DFT results

Crystal; Symmetry; System; Theory; Result
body-centered cubic W; -; -1.5% strain applied along the [111] axis; DFT-PBEsol; "density of states within about 0.2 eV of the Fermi level 0.458 states/eV per atom; mean Fermi velocity 8.125 10⁵ m/s; energy relative to the unstrained cell 5.407 meV/atom; uniaxial stress, positive in tension -6.734 GPa"
Ti4PdCu; P4/mmm; on the lattice of Zr4PdCu; DFT-r2SCAN; "mean distance to the nearest neighbour 2.937 Å; mean distance from the Ti site to its 13 nearest neighbours 3.108 Å"
OsN3O3Br; No. 186; -; r2SCAN+D3(BJ); computed smallest direct gap 1.340 eV
ordered Cs0.5Na0.5Br; No. 129; biaxially strained by -1.5% in the (001) plane; DFT-PBEsol; electron effective mass 0.35 electron masses
Pb3ZrHf2O9; No. 8; constrained to the Pb3ZrTi2O9 lattice; DFT-r2SCAN; electron effective mass 0.32 electron masses
Ni3Li; No. 25; -; HSEsol; "density of states within about 0.2 eV of the Fermi level 0.274 states/eV per atom; spin polarisation near the Fermi level -25.54 %; largest spin moment on one atom 0.800 μB"
Al2TeSe2; No. 1; -; DFT-HSE06; computed band gap 2.95 eV
Pd7Ge; No. 225; -; DFT-PBEsol; bulk modulus 199 GPa